When Sr2CuPd3P4 [P-4m2, tetragonal] is calculated with r2SCAN, the mean density of states in a window of roughly ±0.2 eV centred on E_F is 0.372 states/eV per atom.